First-principles data

Formula	Space group	Theory	Result
Ba8Sb4H2O	I4/mmm	r²SCAN+rVV10	B0 37 GPa
Ba3SrPu2O9	C2/m	r²SCAN	conduction-band effective mass 40.00 m_e
HfAuAl2	P4/mmm	r²SCAN	ε2^inter(0.5 eV) 21; ε2^inter(0.75 eV) 18; ε2^inter(1 eV) 17; ε2^inter(1.25 eV) 18; ε2^inter(1.5 eV) 19; ε2^inter(2 eV) 18
Cu2AlCl6	Ibam	r²SCAN+rVV10	net spin moment 0.11 Bohr magnetons per atom